DFT results

Compound	Space group	Method	Result
LaW2AsO9	C2/c	r²SCAN	mass per unit volume 5.46 g/cm^3; decomposition energy ΔEd (compound minus competing phases) 32 meV/atom; E_coh 6.16 eV atom⁻¹
NaTi2Ta2N5	C2/m, #12	GGA-PBEsol	mass per unit volume 9.04 g/cm^3; decomposition energy ΔEd (compound minus competing phases) 71 meV/atom; density of states at the Fermi energy 0.30 per eV per atom